Simulation summary

crystal, space group, method, result
CuMgSc4, P4/mmm, r2SCAN meta-GGA, saturation magnetization 0.22 T; spin polarisation P(EF) -8 %
VU2Tl3S6, C2/m, r2SCAN meta-GGA, saturation magnetization 0.30 T
AlMnV6, Amm2, r2SCAN meta-GGA, saturation magnetization 0.023 T; spin polarisation P(EF) -8 %
In3Ni5, Cmmm, r2SCAN meta-GGA, saturation magnetization 0.024 T; spin polarisation P(EF) 8 %